Calculated properties

| crystal | symmetry | method | remark | result |
|---|---|---|---|---|
| CrAg$_2$F$_5$ | Immm | r2SCAN+U | - | C$_{44}$ 9.5 GPa; C$_{55}$ 16.0 GPa; C$_{66}$ 21.9 GPa |
| Rb$_3$ICl$_2$ | P$\bar{3}$m1 | r2SCAN+rVV10 | - | theoretical energy band gap 4.20 eV |
| GeIrO$_4$ | Cmmm | r²SCAN | - | ω$_p$ 1.36 eV; RMS Fermi velocity 1.68 ×10⁵ m/s; figure of merit ρ$_{0λ}$ 48.1 ×10⁻¹⁶ Ω m²; lowest free-carrier plasma energy 1.22 eV; maximum plasma frequency 1.55 eV; electrical resistivity times electron mean free path (ρ·λ) for transport along the best axis 44.6 ×10⁻¹⁶ Ω m² |
| MnMg$_2$Tl$_3$Cl$_9$ | P$\bar{3}$m1 | r2SCAN+U+rVV10 | - | energy separation to the next valence band of the same spin 0.07 eV |
| AgGaS$_2$O$_8$ | C2/m | r²SCAN | - | conduction-band effective mass 0.49 m₀ |
| Ba6YCu3O11 | Cm | r²SCAN | - | normalized volume derivative of the magnetic moment, (V/M)(dM/dV) 2.56; bulk modulus B 82.1 GPa |
| Cd$_2$TmSbO$_6$ | R3 | r²SCAN | - | mean atomic volume 12.9 Å³/atom |
| Hf$_6$CN$_5$ | C2/m | r²SCAN | - | ω$_p$ 6.37 eV; RMS Fermi velocity 8.51 ×10⁵ m/s; figure of merit ρ$_{0λ}$ 10.9 ×10⁻¹⁶ Ω m²; lowest free-carrier plasma energy 5.77 eV; maximum plasma frequency 6.80 eV; electrical resistivity times electron mean free path (ρ·λ) for transport along the best axis 9.79 ×10⁻¹⁶ Ω m² |
| GaCoFeGe | F$\bar{4}$3m | r²SCAN | - | average Fe Bader charge 0.00 e; average Co Bader charge -0.26 e; average Ga Bader charge 0.33 e; average Ge Bader charge -0.07 e |
| LaRbCs$_2$Br$_6$ | P2$_1$/c | r2SCAN+rVV10 | - | V$_{zz}$ at the Cs nucleus -2.76 ×10²¹ V/m²; (V$_{xx}$ − V$_{yy}$)/V$_{zz}$ at the Cs site 0.43; magnitude of the Cs quadrupole coupling constant 0.229 MHz; highest pure quadrupole resonance frequency of cesium 0.048 MHz; V$_{zz}$ at the Rb nucleus 1.62 ×10²¹ V/m²; (V$_{xx}$ − V$_{yy}$)/V$_{zz}$ at the Rb site 0.11 |
| Cs2SrNb2O7 | C2/m | r²SCAN | - | per-atom electron population of the occupied Cs(5p) states 5.9; occupied Cs 5p band center relative to the valence band maximum -7.24 eV; per-atom electron population of the occupied Nb(4d) states 2.6; occupied Nb 4d band center relative to the valence band maximum -3.54 eV; per-atom electron population of the occupied O(2p) states 5.0; occupied O 2p band center relative to the valence band maximum -2.11 eV |
| YCoB4 | I4/mmm | r²SCAN | - | 4d-projected local density of states at the Fermi level per eV per yttrium atom 0.17; 3d-projected local density of states at the Fermi level per eV per cobalt atom 0.74; 2p-projected local density of states at the Fermi level per eV per boron atom 0.092 |
| ZrSc$_2$Na$_2$Se$_6$ | C2/m | r2SCAN+rVV10 | - | V$_{zz}$ at the Na nucleus -0.187 ×10²¹ V/m²; (V$_{xx}$ − V$_{yy}$)/V$_{zz}$ at the Na site 0.14; magnitude of the Na quadrupole coupling constant 0.470 MHz; highest pure quadrupole resonance frequency of sodium 0.236 MHz; V$_{zz}$ at the Sc nucleus -0.40 ×10²¹ V/m²; (V$_{xx}$ − V$_{yy}$)/V$_{zz}$ at the Sc site 0.77 |
| IrCaAs | P2$_1$3 | r²SCAN | - | per-atom electron population of the occupied Ir(5d) states 8.3; mean energy of the filled iridium 5d states measured from the Fermi level -2.59 eV; per-atom electron population of the occupied As(4s) states 1.7; mean energy of the filled arsenic 4s states measured from the Fermi level -11.99 eV; per-atom electron population of the occupied As(4p) states 3.9; mean energy of the filled arsenic 4p states measured from the Fermi level -4.18 eV |
| GaTi$_2$Hf | P4/mmm | r²SCAN | - | ω$_p$ 2.96 eV; RMS Fermi velocity 2.84 ×10⁵ m/s; figure of merit ρ$_{0λ}$ 16.8 ×10⁻¹⁶ Ω m²; lowest free-carrier plasma energy 2.67 eV; maximum plasma frequency 3.46 eV; electrical resistivity times electron mean free path (ρ·λ) for transport along the best axis 12.3 ×10⁻¹⁶ Ω m² |
| Au$_5$GeBi$_2$ | Cm | r²SCAN | - | per-atom electron population of the occupied Bi(6s) states 2.0; mean energy of the filled bismuth 6s states measured from the Fermi level -11.03 eV; per-atom electron population of the occupied Bi(6p) states 3.1; mean energy of the filled bismuth 6p states measured from the Fermi level -3.51 eV |
| Sc2NiPtGa4 | Amm2 | r²SCAN | - | mean atomic volume 16.1 Å³/atom |
| YHgIn2 | P4/mmm | r²SCAN | - | average Y Bader charge 1.53 e; average Hg Bader charge -0.86 e; average In Bader charge -0.33 e |
| Al$_8$Ag$_2$Cu$_3$ | Cmmm | r²SCAN | - | theoretical energy band gap 0.00 eV |
| V2FePtN | P4/mmm | r²SCAN | - | ρλ product along the least favorable axis 10.0 ×10⁻¹⁶ Ω m²; current spin polarization 24 % |
| PtIrRhNi | P4mm | r²SCAN | metallic, and in good metals electrons carry most of the heat | Pugh ratio (K/G) 1.92; speed of longitudinal sound waves 5.21 km/s; shear sound velocity 2.89 km/s; mean acoustic wave velocity 3.22 km/s; Debye temperature 403 K; κ$_{ph}$,min 1.1 W m-1 K-1 |
| Ti2NbCu | P4/mmm | r²SCAN | - | per-atom electron population of the occupied Ti(3d) states 2.9; mean energy of the filled titanium 3d states measured from the Fermi level -1.39 eV; per-atom electron population of the occupied Nb(4d) states 4.6; mean energy of the filled niobium 4d states measured from the Fermi level -1.56 eV; per-atom electron population of the occupied Cu(3d) states 9.6; mean energy of the filled copper 3d states measured from the Fermi level -3.44 eV |
| SrMgCu2Ge2 | P-3m1 | r²SCAN | metallic, and in good metals electrons carry most of the heat | electronic part of the thermal conductivity at room temperature derived from the electrical resistivity via the W–F law 37 W m-1 K-1; Pugh ratio (K/G) 1.59; speed of longitudinal sound waves 4.83 km/s; shear sound velocity 2.83 km/s; mean acoustic wave velocity 3.13 km/s; Debye temperature 350 K; κ$_{ph}$,min 0.82 W m-1 K-1 |
| Al$_3$IrZr$_3$ | Cmcm | r²SCAN | - | ρλ product along the least favorable axis 36.2 ×10⁻¹⁶ Ω m² |